P6/mmm YSi2(10-11) on P6/mmm MgB2(0001); r2SCAN+rVV10; interfacial work of separation 3.14 J/m²; shortest nearest-neighbor distance across the interface 1.98 angstrom; Φ(YSi2) − Φ(MgB2) -1.94 eV
Pd(100)/MgTe2(100) stack; r2SCAN+rVV10 (remark: this method failed a lab check: work of separation); interfacial work of separation 2.03 J/m²
hexagonal YSi2(11-20)/LuVO4(100) stack; r2SCAN+rVV10 (remark: this method failed a lab check: work of separation); interfacial work of separation 0.66 J/m²
La(001) on WSi-ended W5Si3(110) (W5Si3 structure); r2SCAN+rVV10 (remark: this method failed its lab check); interfacial work of separation 3.07 J/m²; W_ad (capped at 2γ_metal) 1.68 J/m²; equilibrium wetting angle θ_eq 0 °
ScAs(100)/Bi2In4S9(001) stack; r2SCAN+rVV10 (remark: this method failed a lab check: work of separation); interfacial work of separation 0.92 J/m²
C2/m In2Ge2O7(010) on C2/c MgGeO3(110); r2SCAN+rVV10; interfacial work of separation 1.15 J/m²; shortest nearest-neighbor distance across the interface 2.03 angstrom; interfacial dipole shift 0.40 eV
NiAl(110)/Bi2O2Se(103) stack; r2SCAN+rVV10 (remark: this method failed a lab check: work of separation); interfacial work of separation 1.17 J/m²
Aea2 Si2CN4(100) on I-42d AgInSe2(110); r2SCAN+rVV10; interfacial work of separation 0.80 J/m²; shortest nearest-neighbor distance across the interface 1.89 angstrom; interfacial dipole shift 0.72 eV
TiPtGe(110)/P2O5(100) stack; r2SCAN+rVV10; interfacial work of separation 0.32 J/m²; shortest nearest-neighbor distance across the interface 2.19 angstrom; interfacial dipole shift 0.62 eV
FeP2(001)/CaPtF6(01-12) stack; r2SCAN+rVV10; interfacial work of separation 0.76 J/m²; shortest nearest-neighbor distance across the interface 1.93 angstrom; interfacial dipole shift -0.94 eV
Al(001) on LiCl(001) (rock salt structure); r2SCAN+rVV10 (remark: this method failed a lab check: a work of adhesion's change between two substrates); interfacial work of separation 0.23 J/m²; W_ad (capped at 2γ_metal) 0.23 J/m²; equilibrium wetting angle θ_eq 144 °
Ni3Sn4(001)/CuInSe2(110) stack; r2SCAN+rVV10 (remark: this method failed a lab check: work of separation); interfacial work of separation 0.96 J/m²
GaP(110)/IrP3(110) stack; r2SCAN+rVV10; interfacial work of separation 1.91 J/m²; shortest nearest-neighbor distance across the interface 2.18 angstrom; interfacial dipole shift 0.25 eV
Pnma NiSi(001) on P-3m1 Ti2O(01-11); r2SCAN+rVV10; interfacial work of separation 3.20 J/m²; shortest nearest-neighbor distance across the interface 2.35 angstrom; Φ(NiSi) − Φ(Ti2O) 1.13 eV
GaSb(110)/AlNbO4(110) stack; r2SCAN+rVV10; interfacial work of separation 0.53 J/m²; shortest nearest-neighbor distance across the interface 2.01 angstrom; interfacial dipole shift 0.21 eV
SrY2O4(001)/CdP2(010) stack; r2SCAN+rVV10; interfacial work of separation 0.79 J/m²; shortest nearest-neighbor distance across the interface 2.13 angstrom; interfacial dipole shift -0.18 eV
Fe3Al(100)/PbZrO3(001) stack; r2SCAN+rVV10 (remark: this method failed a lab check: work of separation); interfacial work of separation 2.52 J/m²
Nd2O3(0001)/Ag2GeS3(010) stack; r2SCAN+rVV10; interfacial work of separation 0.91 J/m²; shortest nearest-neighbor distance across the interface 1.83 angstrom; interfacial dipole shift -0.99 eV
CaZrO3(010)/PdS2(001) stack; r2SCAN+rVV10; interfacial work of separation 0.75 J/m²; shortest nearest-neighbor distance across the interface 2.86 angstrom; interfacial dipole shift 0.13 eV
NiSi2(111)/Ni2In3(0001) stack; r2SCAN+rVV10; interfacial work of separation 1.93 J/m²; shortest nearest-neighbor distance across the interface 2.43 angstrom; Φ(NiSi2) − Φ(Ni2In3) 0.28 eV
YCuO2(10-10)/AlP(110) stack; r2SCAN+rVV10; interfacial work of separation 1.17 J/m²; shortest nearest-neighbor distance across the interface 1.79 angstrom; interfacial dipole shift -1.43 eV
P6/mmm LaGa2(10-11) on Cmc21 MoP2(111); r2SCAN+rVV10; interfacial work of separation 2.29 J/m²; shortest nearest-neighbor distance across the interface 2.32 angstrom; Φ(LaGa2) − Φ(MoP2) -1.15 eV
CuAu3(110)/Ta2Te3(20-1) stack; r2SCAN+rVV10; interfacial work of separation 0.99 J/m²; shortest nearest-neighbor distance across the interface 2.67 angstrom; Φ(CuAu3) − Φ(Ta2Te3) 0.08 eV
AgGaSe2(101)/tetragonal GeO2(110) stack; r2SCAN+rVV10; interfacial work of separation 0.81 J/m²; shortest nearest-neighbor distance across the interface 1.95 angstrom; interfacial dipole shift -0.47 eV